With r2SCAN, we obtain for SrCu2Al9 (I4_1/amd, #141) a nearest neighbours (Cu–Al) of 2.59 Å and a nearest neighbours (Sr–Al) of 3.37 Å.

With r2SCAN, we obtain for Ba3Cu2O4F2 (I4/mmm) a nearest neighbours (Cu–O) of 1.97 Å, a nearest neighbours (Cu–F) of 2.64 Å and a nearest neighbours (Ba–O) of 2.70 Å.

Calculations on Ba6AuN (P-31m, #162) with r2SCAN+rVV10 yield a nearest neighbours (Ba–N) of 2.79 Å and a nearest neighbours (Ba–Au) of 3.17 Å.

With r2SCAN, we obtain for CrAlSi (Cm, #8) a nearest neighbours (Cr–Si) of 2.47 Å and a nearest neighbours (Cr–Al) of 2.58 Å.

Calculations on La3Ni2Pt13 (P6/mmm, #191) with r2SCAN yield a nearest neighbours (Ni–Pt) of 2.53 Å, a nearest neighbours (Pt–Pt) of 2.70 Å, a nearest neighbours (La–Ni) of 3.12 Å and a nearest neighbours (La–Pt) of 3.12 Å.

Calculations on SrNiCuSi2 (I-4m2, #119) with r2SCAN yield a nearest neighbours (Cu–Si) of 2.37 Å, a nearest neighbours (Ni–Si) of 2.37 Å and a nearest neighbours (Sr–Si) of 3.20 Å.

Calculations on NaPtI4 (C2/m, #12) with r2SCAN+rVV10 yield a nearest neighbours (Pt–I) of 2.67 Å and a nearest neighbours (Na–I) of 3.14 Å.

With r2SCAN, we obtain for triiron aluminide (I4/mmm, #139) a nearest neighbours (Fe–Al) of 2.52 Å and a nearest neighbours (Fe–Fe) of 2.52 Å.

Calculations on Ba2Ir7O18 (P-1, #2) with r2SCAN yield a nearest neighbours (Ir–O) of 1.87 Å and a nearest neighbours (Ba–O) of 2.71 Å.

With r2SCAN, we obtain for YbCdPb (P-62m, #189) a nearest neighbours (Cd–Pb) of 2.96 Å and a nearest neighbours (Yb–Pb) of 3.28 Å.

With r2SCAN+rVV10, we obtain for Rb3PrNd2S6 (C2/m, #12) a nearest neighbours (Nd–S) of 2.86 Å, a nearest neighbours (Pr–S) of 2.88 Å and a nearest neighbours (Rb–S) of 3.32 Å.

With r2SCAN+rVV10, we obtain for K3LaTh2Te6 (C2/m, #12) a nearest neighbours (Th–Te) of 3.17 Å, a nearest neighbours (La–Te) of 3.24 Å and a nearest neighbours (K–Te) of 3.42 Å.